{"compound": "VOF2", "space_group": "Ima2", "method": "PBE", "calculated band gap [eV]": 0.00}
{"compound": "Mn3NiCuO8", "space_group": "R3m", "method": "r²SCAN+U", "largest atomic moment [μB]": 2.65, "magnetisation [T]": 0.00, "size of the spin polarisation at Fermi level [%]": 0.0, "lead of parallel spins over the best other order [meV per magnetic atom]": -14}